At the harmonic transition-state theory on optB88-vdW//rev-vdW-DF2 level, the reaction Ni(Cp)* → Ni* + (Cp)* on Al/Ni-terminated NiAl(110) precovered with 12.8 Al per nm² (0.94 nm² surface supercell) (remark: the same calculation in rev-vdW-DF2 missed its lab check on clean surfaces' barriers; the barrier may be too high, as the path starts above the reactants' lowest state; the saddle is mainly another motion than the bond's breaking) shows a log10 of the forward rate constant in s⁻¹ (200 °C) of 3.2, a log10 of the forward rate constant in s⁻¹ (300 °C) of 5.0 and a log10 of the forward rate constant in s⁻¹ (400 °C) of 6.2.

At the ωB97M-V/C-PCM//B3LYP-D4 level, the aqueous cleavage of the Si-N bond of Si(NH2)3-NH2 (a cluster model of silicon nitride) by acetic acid (associative attack at 1 molar etchant, with 3 more water molecules included explicitly) (remark: this method missed its lab check; the change with temperature is unreliable; ωB97M-V's Si-N barriers are far below those from measured etch rates) shows a log10 of the Eyring rate per bond in s⁻¹ (80 °C, 1 mol/L of etchant) of 6.1.